Simulation summary

formula, symmetry, system, functional, remark, result
an extra Ir atom in amorphous GeSe2, -, "charge +2, Fermi level at mid-gap, mean over cells' lowest sites", PBEsol on r²SCAN geometries, not checked against measurements; a learned potential made the glass; the guest binds to a flaw of the glass in some cells, formation energy in the Ir-rich limit (bulk Ir reference) 0.37 eV; E_sol vs. isolated Ir atom -8.01 eV
"•N≡Si2Ga dangling bond with an added H, near the interface of Si3N4 on polar-face Al0.25Ga0.75N", -, "Al0.25Ga0.75N(0001) metal face/a-Si3N4 interface 1, 1.4 Å into the Si3N4", HSE, one site in one model; one charge is only metastable; the glass itself may hold the carrier; a lower structure may be missing; involves a charge at which the stack's own anions bond to each other; the defect moves or rebonds away from this site; the carrier is trapped on other atoms nearby; this method missed its lab check, (+2/+1) charge transition level above the VBM of Al0.25Ga0.75N 0.63 eV
amorphous In-Ga mixed oxide with a molar In-to-Ga ratio of 1:1, -, "O atom (bonded to 2 In and 1 Ga; 2.58 Å from the defect) at interstitial H (charge -1; as a hydroxyl; nearest metals Ga at 2.3 Å, Ga at 2.5 Å, In at 2.6 Å, Ga at 2.6 Å and In at 2.9 Å)", r²SCAN, "not checked against measurements; a learned potential made the glass; metals trap two of the electrons, and in HSE06 such forms are almost never as stable as charge +1; includes a lasting rearrangement of the glass; without the cell's charged background, about 0.2 eV higher per unit of positive charge; with the core hole its sign may differ", O 1s XPS binding energy shift (initial-state approximation) referenced to the mean of all O sites in the defect-free film -0.07 eV; initial-state O 1s core-level binding energy shift relative to the same atom in the defect-free structure -0.61 eV
m-ZrO2, -, "germanium–niobium complex (Ge_Zr–Nb_Zr), energetically preferred configuration in each charge state", r²SCAN, not checked against measurements, "lowest principal value of the defect elastic dipole, q = -1, Fermi energy at the valence-band maximum (expansion positive) 1.1 eV; intermediate principal value of the elastic dipole tensor (positive = expansive) for charge state -1, Fermi level at the VBM 6.2 eV; highest principal component of the elastic dipole tensor, P_max (charge state -1, Fermi level at the valence band maximum, positive for expansion of the host) 7.3 eV"
8-formula-unit BaTiO3 perovskite supercell with 1 Y substituted for Ti and 1 F for O, -, "most favorable arrangement found, cell and ions relaxed, space group P1, referred to pseudo-cubic axes a ≤ b ≤ c", GGA-PBEsol, "the same calculation in r2SCAN+rVV10 missed its lab check; the cell is polar, so this may be a frozen ferroelectric's response", Δε_soft/ε_ion along a 0.21; soft-mode share of the b-axis lattice permittivity 0.18; soft-mode dielectric strength normalised to the sum over all polar phonons (E ∥ c) 0.25
bare β-Ga2O3(010), -, "ordered monolayer of the sulfonic acid C18H38O3S (R-SO3H → RSO3* + H*, R = octadecyl, H* on a surface anion), 3-molecule cell, 4.37 molecules/nm²", BEEF-vdW on rev-vdW-DF2 geometries, this kind of calculation missed its lab check; such changes were mostly too negative, "change in work function after coating, taken as the vacuum-level step with band bending neglected -1.13 eV"
amorphous oxide with a metal composition of In:Ga:Zn = 2:1:2, -, "O atom (bonded to 2 In and 2 Zn; to 2 In, 1 Ga and 1 Zn without the defect; 3.04 Å from the defect) at an O vacancy holding one H (charge +1; as H on metal; the missing O was bonded to 2 Ga and 1 Zn; nearest metals Ga at 1.7 Å, Zn at 2.1 Å, Ga at 2.8 Å, Zn at 2.9 Å and In at 3.4 Å)", LAK on r²SCAN geometries, such values missed their lab check; a learned potential made the glass; includes a lasting rearrangement of the glass, C_Q (e²qQ/h) of ¹⁷O 2.32 MHz
orthorhombic Co2Si, Pnma, "random substitution of cobalt by silicon, Mott two-current model, 12.0 in every 100 lattice sites, equivalent to 18% of Co sites, spins initialized ferromagnetically, lattice vibrations neglected, direction-averaged", PBEsol + Kubo-Greenwood, "may be somewhat high, as the method gives the perfect crystal a resistivity too; spin mixing could raise it; the host has few or slow carriers, so it may be off severalfold; any ferromagnetism of this host is weak, and may not be real; a cell changed shape, which a film might not allow", residual electrical resistivity 205 μΩ cm; residual resistivity per unit defect concentration 17 μΩ cm per % of sites
the aqueous reaction HF + Ga(OH)2(NHGaCl2(H2O))(H2O) → Ga(OH)2(NH2)(H2O) + GaFCl2(H2O), -, "undissociated molecules at 1 mol/L in pure water, no explicit solvent", r²SCAN-D4/SMD//B3LYP-D4, checked against only a few measurements; the continuum hydrates HF too weakly, reaction Gibbs energy ΔrG at 25 °C -35.8 kJ/mol
a-HfO2 terminated by OH at an areal density of 6.7 nm⁻², -, "band of the O-H stretch of hydrogen-bonded OH bonded to two Hf (the lower in wavenumber of 2 such; one mode per cell) at the reacting site after the step O-H* + O-HfCl3* → (O)2HfCl2* + HCl (earlier: HfCl4 binds at O-H and loses Cl as HCl), cell area 1.2 nm²", rev-vdW-DF2, "such values missed their lab check in r2SCAN+rVV10; one small patch, and a learned potential made the glass; the product may have lower forms", vibrational frequency in the harmonic approximation 3405 cm⁻¹
4H-SiC, -, "germanium–titanium complex (Ge_Si–Ti_Si), 4H polytype, charge 0, on the Si site with 4 C at 1.89 to 1.90 Å and the Si site with 4 C at 1.88 to 1.89 Å, atom: Ge with 4 C at 1.95 to 1.97 Å, part of the defect", PBEsol ΔSCF on r²SCAN geometries, such values missed their lab check, Ge 2p core-level binding energy shift relative to substitutional Ge on the Si site in charge state 0 0.01 eV
amorphous In-Zn mixed oxide with a molar In-to-Zn ratio of 5:1, -, "Zn atom (bonded to 5 O; 3.37 Å from the defect) at interstitial H (charge -1; as H on metal; nearest metals In at 1.9 Å, In at 1.9 Å, In at 3.1 Å, In at 3.3 Å and Zn at 3.4 Å)", r²SCAN, "such values missed their lab check; a learned potential made the glass; usually not the lowest form at this charge; the sign means little, as η is near 1", nuclear quadrupole coupling constant C_Q of ⁶⁷Zn -25.5 MHz; EFG asymmetry parameter η 0.93
amorphous oxide with a metal composition of In:Ga:Zn = 2:3:1, -, "O atom (neighbours In at 2.05 Å (which has 5 O), In at 2.08 Å (6 O), In at 2.13 Å (6 O)), pristine, quenched model 5, 1 eV broadening, energies calibrated against the measured ZnO peak", r²SCAN with a full core hole, such values missed their lab check; a learned potential made the glass, "O K-edge absorption threshold (taken at a cross-section of 0.25 Mb) 531.22 eV; E_centroid (O K-edge XAS, 528–548 eV) 538.29 eV; energy of the 1st of 3 peaks in the oxygen K-edge X-ray absorption spectrum 532.6 eV; energy position of oxygen K-edge XANES peak 2 of 3 537.2 eV; energy of the 3rd of 3 peaks in the O K-edge XAS spectrum 542.7 eV"
near-interface H_i at the GaN(0001)/Al2SiO5 interface, -, "2.4 Å into the GaN from interface 2, the N face, (000-1), of GaN against Al2SiO5, bonded to 1 Ga + 1 N at charge +1, bonded to 2 Ga at charge -1", HSE, one site in one model; one charge is only metastable; this method missed its lab check; includes rebonding, mass-weighted structural difference between the equilibrium geometries in charge states +1 and -1 7.8 amu^½ Å
amorphous In-Zn oxide (In:Zn = 1:2), -, "Zn atom (bonded to 4 O at 1.94 to 2.00 Å), defect-free, quenched sample 7", LAK on r²SCAN geometries, "such values missed their lab check; a learned potential made the glass; the sign means little, as η is near 1", nuclear quadrupole coupling constant C_Q of ⁶⁷Zn -16.9 MHz
wurtzite Zn0.67Mg0.33O:In with 12.5% cation-site substitution and 6.25% of cation sites vacant for charge compensation, -, "stress-free, single Zn23Mg16In6O48 special quasirandom structure, collective polarization reversal through the hexagonal-BN-like intermediate", r²SCAN+rVV10, -, mean anion displacement relative to the cations 0.773 Å; average effective charge carried by an anion during switching -2.02 e
hexagonal Ru, P63/mmc, "Mn solute atom at the (0001) surface, (01-19) vicinal, no reconstruction, average terrace width 10.5 Å, alternating A/B steps, first-layer Mn_Ru at the base of step B (close-packed, triangular microfacet), 1 Mn/8.1 Å of step", RPBE on rescaled PBEsol geometries, -, local magnetic moment on Mn 2.6 Bohr magnetons
hexagonal TiB2, P6/mmm, "potassium diffusing by the vacancy mechanism, replacing titanium, with a titanium-site vacancy as its partner", optB86b-vdW on r²SCAN geometries, the same calculation in r2SCAN missed its lab check; may not be converged with the cell's size, Q at fixed vacancy concentration 5.27 eV
hexagonal Ti2AlC, P63/mmc, "chlorine interstitial defect, most stable position, Cl coordination: 2 Ti + 3 Al, Cl precursor: HCl, by-product: H2", r²SCAN, not checked against measurements, dissolution energy neglecting zero-point vibrations 1.69 eV; E_sol (with ZPE) 1.69 eV
gaseous ZnMe2(PMe3), -, name: dimethyl(trimethylphosphine)zinc, G0W0@ωB97X-D3(BJ)//ωB97X-D3(BJ), not checked against measurements, "electron binding energy of occupied level 8, numbered downward from the highest with degenerate levels taken together 14.6 eV; electron binding energy of occupied level 9, numbered downward from the highest with degenerate levels taken together 15.2 eV; electron binding energy of occupied level 10, numbered downward from the highest with degenerate levels taken together 15.3 eV; electron binding energy of occupied level 11, numbered downward from the highest with degenerate levels taken together 15.3 eV; electron binding energy of occupied level 12, numbered downward from the highest with degenerate levels taken together 15.4 eV; electron binding energy of occupied level 13, numbered downward from the highest with degenerate levels taken together 15.8 eV"
heavily doped GaSb (F-43m) with 1.56% substitution of Ga by Cd ([Cd] = 2.7×10²⁰ cm⁻³), -, "neutral dopant repeated periodically, cell clamped at the dopant-free r2SCAN+rVV10 lattice, SO coupling ignored", r²SCAN, not checked against measurements, EV − EF 0.160 eV; distance of the Fermi level below the bottom of the conduction band 0.639 eV
wurtzite BeO with Zn on 50% of the cation sites, -, "stress-free, one quasi-random Be24Zn24O48 cell", HSE06 on r²SCAN+rVV10 geometries, this method missed its lab check, calculated Eg (counting any defect levels) 4.39 eV
polar orthorhombic (Pca21) HfO2 with Sc on 6.25% of the cation sites and H on 3.12% of the anion sites, -, "stress-free, one quasi-random Hf30Sc2O62H2 cell, uniform polarization reversal with the polar and spacer layers swapping roles", r²SCAN+rVV10, not checked against measurements, energy difference between the reversed and initial states at fixed dopant positions 19.5 meV per formula unit; Ps along c (ΔP/2) 52.2 μC cm⁻²
a single Al adatom at a close-packed step of Pt(100), -, -, transition-state theory on PBEsol with r²SCAN+rVV10's prefactor, "the same calculation in r2SCAN+rVV10 missed its lab check on barriers; the prefactor is assumed, and may be tenfold off", per-path rate constant for interlayer exchange down the step at 25 °C 33 s⁻¹; per-path rate constant for interlayer exchange down the step at 100 °C 6400 s⁻¹; per-path rate constant for interlayer exchange down the step at 250 °C 2.7e+06 s⁻¹; per-path rate constant for interlayer exchange down the step at 400 °C 7.6e+07 s⁻¹
one Ca atom on free-standing monolayer 1H-MoSe2 with a vacancy of one Mo and three of its Se neighbours (cut from the upper face), -, -, rev-vdW-DF2 on r²SCAN+rVV10 geometries, the same calculation in r2SCAN+rVV10 missed its lab check, "E_ads at the most favorable site, referenced to the isolated atom, positive for binding 3.84 eV; energy at the most stable site relative to an adatom on the pristine sheet -2.83 eV"
amorphous In-Zn oxide (In:Zn = 1:3), -, "O atom (bonded to 2 In and 2 Zn; 2.56 Å from the defect) at two interstitial H from a split H2 (charge 0; as one H on metal and a hydroxyl; the metals nearest to either H are Zn at 1.6 Å, Zn at 1.7 Å, Zn at 2.5 Å, Zn at 2.5 Å and In at 2.7 Å)", r²SCAN, not checked against measurements; a learned potential made the glass; includes a lasting rearrangement of the glass; with the core hole its sign may differ, O 1s XPS binding energy shift (initial-state approximation) referenced to the mean of all O sites in the defect-free film -0.10 eV; initial-state O 1s core-level binding energy shift relative to the same atom in the defect-free structure -0.28 eV
GeSe2 in non-crystalline form, -, "reaction Se-Se + HCl → Se-Cl + H-Se of one molecule with one Se-Se bond, at one 2.35 Å bond picked as typical, with the attacked Se bonded to 1 Se and 1 Ge, and the leaving Se to 1 Se and 1 Ge at an angle of 96° to the bond, at the transition state", r²SCAN+rVV10, a learned potential made the glass; other bonds change too; the highest of 2 saddles; the attacked bond doesn't fully break, net charge on the attacked Se by Bader partitioning 0.15 e; net atomic charge of the leaving Se from Bader analysis -0.33 e; q_Bader(Cl of the molecule) -0.48 e; net atomic charge of the transferred H from Bader analysis 0.06 e
amorphous In-Ga-Zn oxide (In:Ga:Zn = 1:4:1), -, "O atom (bonded to 1 In, 2 Ga and 1 Zn; to 2 Ga and 1 Zn without the defect; 2.39 Å from the defect) at an O vacancy with one H 2.6 Å away (charge -1; as H on metal; the missing O was bonded to 1 In and 2 Ga; the metals nearest to the vacant site are Ga at 1.4 Å, In at 1.9 Å, Ga at 2.1 Å, Zn at 3.1 Å and Ga at 3.4 Å)", r²SCAN, "such values missed their lab check; a learned potential made the glass; metals trap two of the electrons, and in HSE06 such forms are almost never as stable as charge +1", C_Q (e²qQ/h) of ¹⁷O -3.99 MHz; EFG asymmetry parameter η 0.21
an extra Pd atom in hydrogenated amorphous silicon nitride (SiN:H) with 20% H, -, "charge 0, mean over cells", HSE06 on r²SCAN geometries, not checked against measurements; the glass is a bond-switching model; the guest binds to a flaw of the glass in some cells, barrier for 10 Å migration out of its deepest site 1.32 eV
hexagonal Zr, P63/mmc, "chromium diffusing by the vacancy mechanism, replacing zirconium, with a zirconium-site vacancy as its partner", optB86b-vdW on r²SCAN geometries, the same calculation in r2SCAN missed its lab check on differences between solutes, Q with thermal equilibrium vacancies 2.93 eV; Q at fixed vacancy concentration 0.77 eV
aqueous cleavage of the Si-O bond of Si(OH)3-OGe(OH)3 (a cluster model of SiGe's oxide) by two HF, -, "3 extra explicit H2O, [preassociated etchant] = 1 M, associative mechanism", r²SCAN-D4/SMD//B3LYP-D4, this method missed its lab check, "ΔGRC relative to isolated reactants (T = 25 °C) 11.6 kJ/mol; relative Gibbs energy of TS1 (Si-F formation, 25 °C, separated reactants taken as zero) 43.7 kJ/mol; free energy of the adduct intermediate relative to the isolated reactants at 25 °C 20.9 kJ/mol; free energy of the second transition state (Si–O bond breaking and hydrogen transfer) with respect to the isolated reactants at 25 °C 31.4 kJ/mol; ΔG(separated reactants → product complex) at 25 °C -10.2 kJ/mol"
antipolar orthorhombic Pbca ZrO2 with a lanthanum cation fraction of 6.25% and a compensating oxygen-vacancy concentration of 1.56% of O sites, -, "epitaxial constraint: polar phase (001), biaxial strain +3%, orientation of lowest energy for this phase, 1 SQS, Zr30La2O63", r²SCAN, not checked against measurements, calculated Eg (counting any defect levels) 4.06 eV